Calculated properties

When Cu<sub>18</sub>Sc<sub>17</sub>SbO<sub>36</sub> [P-3m1] is calculated with r2SCANh, the density is 4.68 g/cm³ and the energy above competing phases is 32 meV/atom.
When La<sub>4</sub>Mg<sub>3</sub>Sn [R-3m] is calculated with r2SCAN+rVV10, the density is 5.03 g/cm³, the energy above competing phases is 45 meV/atom, the cohesive energy is 3.55 eV/atom and the states at Fermi level is 1.01 per eV per atom.
We ran r²SCAN on CdMnCr<sub>4</sub>S<sub>8</sub> [F-43m] and found that its density is 3.97 g/cm³, its energy above competing phases is 3 meV/atom and its cohesive energy is 4.05 eV/atom.
When Sc<sub>3</sub>Ru<sub>4</sub>Al [Im-3m] is calculated with r²SCAN, the density is 7.60 g/cm³, the energy above competing phases is 11 meV/atom, the cohesive energy is 5.69 eV/atom and the states at Fermi level is 0.95 per eV per atom.
We ran r2SCAN+rVV10 on Ca2V3O8 [C2/m] and found that its density is 3.89 g/cm³, its energy above competing phases is 32 meV/atom and its cohesive energy is 6.19 eV/atom.
We ran r2SCAN+rVV10 on RbTbSe2 [R-3m] and found that its density is 5.52 g/cm³ and its energy above competing phases is -186 meV/atom.
When PrAgAl2 [R-3m] is calculated with r²SCAN, the density is 6.07 g/cm³, the energy above competing phases is 16 meV/atom and the states at Fermi level is 0.55 per eV per atom.
When Mg3Ir4Sn [I4/mmm] is calculated with r²SCAN, the density is 13.16 g/cm³, the energy above competing phases is 13 meV/atom, the cohesive energy is 5.01 eV/atom and the states at Fermi level is 0.25 per eV per atom.
We ran r2SCAN+rVV10 on Ba<sub>2</sub>Ga<sub>3</sub>Ge [Pmm2] and found that its density is 5.53 g/cm³, its energy above competing phases is 9 meV/atom, its cohesive energy is 3.57 eV/atom and its states at Fermi level is 0.45 per eV per atom.
When SnGe2O6 [Pbcn] is calculated with r2SCAN+rVV10, the density is 6.70 g/cm³ and the cohesive energy is 5.07 eV/atom.
We ran r²SCAN on BaSr<sub>4</sub>O<sub>5</sub> [C2/m] and found that its density is 5.24 g/cm³, its energy above competing phases is 17 meV/atom and its cohesive energy is 5.25 eV/atom.
We ran r²SCAN on Sc<sub>3</sub>Ni<sub>2</sub>Si<sub>3</sub> [Cmcm] and found that its density is 4.47 g/cm³, its energy above competing phases is -3 meV/atom, its cohesive energy is 5.33 eV/atom and its states at Fermi level is 0.31 per eV per atom.
We ran HSE on Ca<sub>7</sub>CuV<sub>8</sub>O<sub>16</sub> [C2] and found that its density is 4.61 g/cm³ and its energy above competing phases is 89 meV/atom.
When BiSc<sub>3</sub>Te<sub>2</sub> [R-3m] is calculated with r2SCAN+rVV10, the density is 6.40 g/cm³, the energy above competing phases is 4 meV/atom, the cohesive energy is 4.57 eV/atom and the states at Fermi level is 0.45 per eV per atom.
We ran optB88-vdW on 1T-HfTe2 [P-3m1] and found that its density is 7.76 g/cm³, its energy above competing phases is -109 meV/atom and its states at Fermi level is 0.25 per eV per atom.
We ran optB86b-vdW on Sb<sub>2</sub>Te<sub>2</sub>S [R-3m] and found that its density is 5.93 g/cm³ and its energy above competing phases is -8 meV/atom.
We ran r2SCAN+rVV10 on Sr3Ti2O6 [I4/mmm] and found that its density is 4.97 g/cm³, its energy above competing phases is 50 meV/atom, its cohesive energy is 6.20 eV/atom and its states at Fermi level is 0.27 per eV per atom.
When Cs<sub>2</sub>KSb<sub>2</sub>Br<sub>9</sub> [P-3m1] is calculated with r2SCAN+rVV10, the density is 4.16 g/cm³, the energy above competing phases is 18 meV/atom and the cohesive energy is 2.83 eV/atom.
We ran r²SCAN on ScHfN<sub>2</sub> [C2/m] and found that its density is 9.13 g/cm³, its energy above competing phases is -6 meV/atom, its cohesive energy is 7.11 eV/atom and its states at Fermi level is 0.21 per eV per atom.
When Sc<sub>2</sub>CF<sub>2</sub> [P-3m1] is calculated with r2SCAN+rVV10, the density is 3.82 g/cm³, the energy above competing phases is -69 meV/atom and the cohesive energy is 6.31 eV/atom.
When CaZrP<sub>2</sub> [I4<sub>1</sub>/amd] is calculated with r²SCAN, the density is 3.81 g/cm³, the energy above competing phases is 76 meV/atom, the cohesive energy is 5.04 eV/atom and the states at Fermi level is 0.09 per eV per atom.
We ran r2SCAN+rVV10 on Ba2HfS4 [I4/mmm] and found that its density is 5.06 g/cm³, its energy above competing phases is 1 meV/atom and its cohesive energy is 5.61 eV/atom.
When MnZn<sub>15</sub> [P-6m2] is calculated with r²SCAN, the density is 7.65 g/cm³, the energy above competing phases is 7 meV/atom, the cohesive energy is 1.60 eV/atom and the states at Fermi level is 0.21 per eV per atom.
We ran r2SCAN+rVV10 on SrZrSe<sub>3</sub> (strontium zirconium selenide) [Pnma] and found that its density is 5.36 g/cm³, its energy above competing phases is 0 meV/atom and its cohesive energy is 5.10 eV/atom.